Computed values

non-crystalline In–Ga–Zn oxide with [In]:[Ga]:[Zn] = 2:1:3, O atom (neighbours Zn at 1.99 Å (which has 4 O), In at 2.18 Å (5 O), In at 2.20 Å (4 O), In at 2.21 Å (6 O); 3.35 Å from the defect) at an O vacancy holding one H (charge 0; as H on metal; the missing O was bonded to 2 In and 2 Zn; nearest metals Zn at 1.9 Å, In at 2.0 Å, Zn at 2.0 Å, In at 2.5 Å and In at 3.5 Å)
functional: LAK on r2SCAN geometries
remark: a learned potential made the glass; it may ionize in a larger cell; this form is never the stable one in HSE06
spin-up minus spin-down s-electron count in the atomic PAW sphere: 0.014 electrons
p spin population ρp inside the atom's PAW sphere: 0.066 electrons

gaseous Mo(CO)3(PF3)⁺, doublet, cation of: tricarbonyl(trifluorophosphine)molybdenum
functional: PBE0-D3(BJ)//ωB97X-D3(BJ)
ΔEel(doublet → quartet): 0.38 eV

lanthanum–gold neutral-atom pair in isolation, lowest state found, impact parameter b = 0, vs. Ecm
functional: scalar-relativistic r2SCAN
remark: not checked against measurements
internuclear separation at closest approach for E = 300 eV: 1.028 Å
internuclear separation at closest approach for E = 1000 eV: 0.778 Å
internuclear separation at closest approach for E = 3000 eV: 0.575 Å

hydrogen-free silicon oxycarbide glass with 9 atomic percent carbon (simulated as Si₄₂C₁₀O₆₄), reaction Si-C + H2O → Si-OH + H-C of one molecule with one Si-C bond, lowest of all such bonds tested
functional: r2SCAN+rVV10
remark: barely checked against measurements; the glass is a bond-switching model; probably about 0.2 eV too low, to judge by coupled cluster on molecules
transition-state energy relative to the gas-phase molecule and pristine glass: 0.30 eV

Si(100)-(2×1), with one NH2 and one H on each dimer, and every NH2 on the same side of the row, surface N atom (bonded to 2 H, and to Si of the adsorbate; donating an H bond to Cl, donating an H bond to N; 1.4 Å above the adsorbate-free surface's top heavy atom) beside reacted SiH2Cl2 (split into ClH4NSi (with NH2 from the slab, with no bond to the surface) and Cl (on Si)), coverage 0.85 per nm²
functional: HSE06 ΔSCF on r2SCAN+rVV10 geometries
remark: its lab check passed, but had no case like this; other products may be lower
binding energy Eb of the nitrogen 1s level with respect to the vacuum level of the surface without adsorbates (calibrated to one measured line): 402.74 eV

Ga₂O₃ in the amorphous phase, Ga atom (bonded to 5 O; to 4 O without the defect; 3.70 Å from the defect) at an O vacancy holding one H (charge -1; as H on metal; the missing O was bonded to 3 Ga; nearest metals Ga at 1.3 Å, Ga at 1.8 Å, Ga at 2.5 Å, Ga at 3.0 Å and Ga at 3.1 Å)
functional: DFT (r2SCAN)
remark: such values missed their lab check; a learned potential made the glass; metals trap two of the electrons, and in HSE06 such forms are almost never as stable as charge +1; the sign means little, as η is near 1
⁷¹Ga C_Q: -11.5 MHz
electric-field-gradient (EFG) asymmetry η: 0.97

alpha-quartz SiO2 [P3221], interstitial B, in its lowest form at each charge
functional: DD-r2SCAN
remark: not checked against measurements
relaxation volume at charge +1, Fermi level at the top of the valence band: 21.1 Å3
relaxation volume for q = +1, EF at the CBM: 41.7 Å3
∂E^f/∂ε_biax, (001) plane, tensile ε > 0, q = +1, EF = VBM: -58 meV/%
strain sensitivity of the defect formation energy under [100] uniaxial tensile stress, signed minimum over orientations (q = +1, Fermi level at VBM): -130 meV/%
maximum strain derivative of the defect formation energy over orientations, uniaxial tension along [100], charge state +1, Fermi level at the VBM: 35 meV/%

anatase cell of 8 TiO₂ units in which aluminum replaces 2 of the titanium atoms and fluorine replaces 2 of the oxygen atoms, minimum-energy configuration among those examined, symmetry P2221, at zero applied stress, ideal anatase axes ordered a ≤ b
functional: PBEsol on r2SCAN+rVV10 geometries
remark: not checked against measurements
average a-axis dynamical effective charge of titanium: 6.39 e
average Z*bb(Ti): 6.39 e
mean cc component of the Born effective charge tensor of Ti: 4.53 e
average a-axis dynamical effective charge of aluminum: 2.79 e
average Z*bb(Al): 2.79 e
mean cc component of the Born effective charge tensor of Al: 4.19 e

aqueous cleavage of the Ga-O bond of Ga(OH)2(H2O)-OIn(OH)2(H2O) (a cluster model of an oxide of In, Ga, Zn or Sn, such as IGZO or ITO) by oxalic acid, 3 additional explicit waters, etchant concentration 1 mol/L, via initial coordination of the entering group to the metal
functional: r2SCAN-D4/SMD//B3LYP-D4
remark: this method missed its lab check; includes the metal's uptake of water; the metal may hold too few waters; forms with a further bridge, which can be much lower, were left out
G_rel of the reactant complex (RC) at 25 °C, with the infinitely separated reactants set to zero: -20.3 kJ mol⁻¹
G(TS1) − G(separated reactants) for Ga–O formation at 25 °C: 22.4 kJ mol⁻¹
ΔG(INT1) at 25 °C relative to separated reactants (scissile bond intact, incoming non-water ligand coordinated to the metal): -61.8 kJ mol⁻¹
Gibbs energy ΔG at 25 °C of transition state 2 (2 hydrogen transfers) referenced to infinitely separated reactants: -38.3 kJ mol⁻¹
Gibbs free energy of the second intermediate (bond intact, new non-water ligand on the metal) relative to the separated reactants at 25 °C: -29.7 kJ mol⁻¹
Gibbs free energy change from the isolated reactants to transition state 3 (gallium–oxygen bond scission) at 25 °C: -15.7 kJ mol⁻¹

gaseous TaBr
functional: PBE0-D3(BJ)
remark: spin-orbit coupling is treated only roughly; a ground state's spin is unsure
μ: 2.13 D
highest occupied molecular orbital (HOMO) energy: -5.53 eV
computed energy difference between the LUMO and the HOMO: 2.90 eV
zero-point vibrational energy: 1.6 kJ mol⁻¹
entropy at 298 K and standard pressure: 268 J/(mol K)
harmonic ν̃ of the most intense IR band: 264 1/cm

non-crystalline In–Ga–Zn oxide with [In]:[Ga]:[Zn] = 1:1:2, H atom (neighbours Zn at 1.67 Å (which has 4 O), Zn at 1.71 Å (4 O); nearest O at 2.35 and 2.45 Å) at interstitial H (charge 0; as H on metal; nearest metals Zn at 1.7 Å, Zn at 1.7 Å, Ga at 2.7 Å, Zn at 3.1 Å and In at 3.2 Å)
functional: LAK on r2SCAN geometries
remark: a learned potential made the glass; the structure isn't a minimum in HSE06; this form is never the stable one in HSE06
spin-up minus spin-down s-electron count in the atomic PAW sphere: 0.142 electrons

gaseous GeCl3(OSiH3), name: trichloro(siloxy)germane
functional: r2SCAN-D4//ωB97X-D3(BJ)
remark: not checked against measurements; the ion is at best metastable
adiabatic ionization energy: 10.18 eV

bond-breaking step that turns adsorbed AlHCl₂ into adsorbed AlCl₂ plus hydrogen adatom on Al/Co-terminated CoAl(110)
functional: harmonic transition-state theory on optB88-vdW//rev-vdW-DF2
remark: the same calculation in rev-vdW-DF2 missed its lab check on barriers
log10(k_rev/s⁻¹) at 300 °C, per site at unit coverages: 12.1
log10 of the probability of reaction per surface impingement from the gas at 300 °C: 0.0

InGaZnO₄ in the amorphous phase, O atom (bonded to 2 In and 2 Zn; 3.28 Å from the defect) at an O vacancy holding one H (charge +1; as H on metal; the missing O was bonded to 1 In and 3 Zn; nearest metals Zn at 1.9 Å, Zn at 2.0 Å, In at 2.0 Å, Zn at 2.8 Å and Zn at 3.3 Å)
functional: DFT (r2SCAN)
remark: not checked against measurements; a learned potential made the glass; includes a lasting rearrangement of the glass; without the cell's charged background, about 0.2 eV higher per unit of positive charge; with the core hole its sign may differ
O 1s XPS binding energy shift (initial-state approximation) referenced to the mean of all O sites in the defect-free film: 0.22 eV
initial-state O 1s core-level shift (CLS) from the same atom's binding energy in the pristine structure: 0.07 eV

reaction Ru(acac)2(CO)2(g) + 3 HCHO(g) → Ru(s) + 3 C2H2(g) + 9 CO(g) + 7 H2(g), acac: acetylacetonate
functional: ωB97M(2) with measured sublimation enthalpies
remark: the same calculation in ωB97M-V missed its lab check
reaction enthalpy ΔH at T = 298 K: 12.22 eV

wurtzite AlN [P6₃mc], Gd-for-Al substitution (GdAl), dopant-favourable growth limit, (Δμ_Gd, Δμ_Al) = (-2.62, -2.23) eV with respect to the elements
functional: r2SCAN with HSE06 band edges + a polaron self-interaction correction
remark: not converged with the cell's size; the guest's 4f shell is frozen; not checked against measurements
E_f(q = +1, EF = E_VBM): 1.77 eV

Ce-substituted Hf₀.₅Zr₀.₅O₂ with the tetragonal P42/nmc structure and an Ce cation fraction of 6.25%, εxx = εyy = +1% referred to the polar phase's (111) plane, this phase's own lowest-energy orientation, one SQS realization, Hf₁₅Zr₁₅Ce₂O₆₄
functional: HSE06 on r2SCAN+rVV10 geometries
remark: not checked against measurements
highest occupied energy level vs. that of the ferroelectric Pca2_1 film, aligned on the anions: -0.20 eV
ΔEC relative to the polar Pca21 film (aligned at the anions): 0.10 eV

non-polar orthorhombic (Pbcn) HfO2 with Y on 6.25% of the cation sites and compensating vacancies on 1.56% of the O sites, stress-free, one quasi-random Hf30Y2O63 cell
functional: HSE06 on r2SCAN+rVV10 geometries
remark: not checked against measurements
E − E_Pca2_1: 29.9 meV per formula unit

Os [P63/mmc], slip by 1/3[-12-10] on (10-10), under 2% tensile biaxial strain in the plane
functional: PBEsol on r2SCAN geometries
remark: not checked against measurements; the true top may lie between two points
unstable stacking-fault energy, also relaxed sideways: 1600 mJ/m²

HfN [Fm-3m], Li on Hf's site
functional: optB86b-vdW on r2SCAN geometries
remark: not checked against measurements
solution energy of Li relative to bulk Li and bulk Hf: 0.48 eV

gaseous AgCl(C2H4), name: chloro(ethylene)silver
functional: ωB97M-V without VV10//ωB97X-D3(BJ)
remark: not checked against measurements
average static electronic dipole polarizability: 10.2 Å3

Pd3Ga7 [Im-3m], r2SCAN structure
functional: LAK + Boltzmann transport with a constant relaxation time
remark: the same calculation in r2SCAN missed its lab check on Hall coefficients for a constant mean free path; the mean Hall coefficient's sign depends on the scattering that is assumed
normal Hall coefficient at 295 K (low field, negative for n-type conduction): -0.938 ×10⁻¹⁰ m³/C

the reaction CHC* → C2* + H* on Ni/Si-terminated NiSi(010) (axes b < a < c)
functional: r2SCAN+rVV10//rev-vdW-DF2
remark: not checked against measurements; the surface itself rearranges
reaction energy at infinite separation of the adsorbed species: 0.17 eV

(211) twin boundary in θ-CuAl2
functional: RPBE
remark: not checked against measurements
W_sep: 1.75 J/m^2